Simulation summary

With r2SCAN+rVV10, we obtain for YIr(CN)4 [I4/m] a density of 3.98 g/cm³, an energy above competing phases of 262 meV/atom and a cohesive energy of 6.48 eV/atom.
Calculations on 2H-YCuO2 [P63/mmc] with r2SCAN+U yield a volume of 15.3 Å³/atom.
With r2SCAN, we obtain for a (100)-oriented surface of Zn4AsS2Br [I-4] a surface energy of 0.69 J/m2.
Calculations on ZnCo2O4 [Fd-3m] with r2SCAN+U yield a net magnetic moment of 0.00 μB/atom.
With r2SCAN+rVV10, we obtain for LiPaO3 [R-3m] a formation energy of -3.43 eV/atom.
Calculations on Ti14W4B4C17 [R-3m] with r2SCAN yield a formation energy of -0.75 eV/atom.
Calculations on Ag12TcAs3Se16 [Cm] with r2SCAN+rVV10 (remark: the magnetic order is undecided) yield a net magnetic moment of 0.06 μB/atom.
With r2SCAN, we obtain for CeSi [Cmcm] a density of 5.70 g/cm³, an energy above competing phases of -30 meV/atom, a cohesive energy of 5.07 eV/atom and a states at Fermi level of 0.77 per eV per atom. Measurements on CeSi (Pnma) find a density of 5.694 g/cm³ (X-ray).
Calculations on In4GeTe4 [I-4] with r2SCAN+rVV10 yield an elongation of the equilibrium shape of 1.22, a flatness of the equilibrium shape of 1, a share of the equilibrium shape on its main form of face of 37 %, a mean surface energy of the equilibrium shape of 0.50 J/m², a formation energy of a 5 nm particle of -0.231 eV per atom and a sphericity of the equilibrium shape of 0.93.
With r2SCAN, we obtain for CsLiB2C14 [Pmmm] a shear modulus of 74 GPa and a Young's modulus of 182 GPa.
With r2SCAN+rVV10, we obtain for BaAlON [Cmce] a density of 5.12 g/cm³, an energy above competing phases of 63 meV/atom and a cohesive energy of 5.60 eV/atom.
Calculations on LiMg2Zn3 [P63/mmc] with r2SCAN yield a shear modulus of 39 GPa and a Young's modulus of 96 GPa.